r²SCAN predicts that InBiNa4O6 in #5 has an elastic stiffness constant C44 of 39.8 GPa, an elastic stiffness constant C55 of 42.6 GPa, an elastic stiffness constant C66 of 61.6 GPa, an elastic stiffness constant C15 of 6.0 GPa, an elastic stiffness constant C25 of -1.0 GPa and an elastic stiffness constant C35 of 2.4 GPa.
r²SCAN gives AgY8Ge5 in #82 a bulk elastic modulus of 70 GPa.